DFT results

At the r2SCAN+SOC level, Sc4AsP2Te (space group Cmmm, no. 65) shows a formation energy of -1.58 eV per atom.